First-principles data

DFT (PBEsol) predicts that a tetragonal HfZrCu(100) slab (I4mm, no. 107) (t_film = 4.7 Å) has a ⟨d_NN⟩ of 2.735 angstrom, an extent of the slab's atomic coordinates along the surface normal of 2.991 angstrom and a shortest interatomic contact of 2.706 angstrom.
SevenNet-0 (machine-learned potential) predicts that a sheet of In5GaTe5Se has a ΔH_f of -0.37 eV per atom.
DFT-LDA predicts that the (100) surface of α-MgH2 (P42/mnm) (20.1 Å film) (remark: doubtful: it includes the strain energy of another functional's geometry) has a surface energy σ of 0.75 J/m^2.
PW91 gives a β-Ga2O3(100) slab (C2/m, no. 12) (t_film = 11.9 Å) (remark: doubtful: it includes the strain energy of another functional's geometry) a surface energy σ of 0.52 J/m^2.
PET-MAD-S 1.6+D3(BJ) (machine-learned potential) gives a two-dimensional structure of triclinic As2S3 (P-1, no. 2) (2 ML) a cleavage energy E_cl of 0.30 J/m^2.
r²SCAN+D3(BJ) gives the point defect Cd_Al (next to 9 Al and 5 Ru) in tetragonal Ru2Al3 (I4/mmm, no. 139) (on 1 of 27 sublattice sites) a substitution energy E_sub of 2.63 eV.
LAK gives the neutral point defect v_In (next to 3 As and 3 P) in trigonal In3P2As (P-3m1, no. 164) (cell size N_atoms = 24) (remark: doubtful) an electronic density of states near the Fermi level (within about 0.4 eV) of 0.499 states/eV per atom.
DFT (PBEsol) predicts that an orthorhombic ordered Hf0.75Ti0.25O2(010) slab (Immm, no. 71) (t_film = 10.0 Å) has a surface energy σ of 1.21 J/m^2.